Calculated properties

crystal  symmetry  case  theory  remark  result
zirconium disilicide (ZrSi₂)  #63  Ir incorporated on the Zr sublattice  r2SCAN  -  Bader charge of Ir -1.97 e; magnetic moment of Ir 0 μB; relaxation volume -2.1 Å³; shortest Ir-Si distance 2.36 Å
bare Ir(111)  -  surface Ir atom (bonded to 9 Ir, and to Cl and W of the adsorbate; 0.1 Å above the adsorbate-free surface's top heavy atom) beside the adsorbed product of the step WCl5 → WCl4* + Cl*, coverage 0.98 per nm²  r2SCAN on r2SCAN+rVV10 geometries  the product may have lower forms  Bader charge of Ir (ground state) -0.05 e; Bader charge of Ir (with the core hole, counting its charge) -0.19 e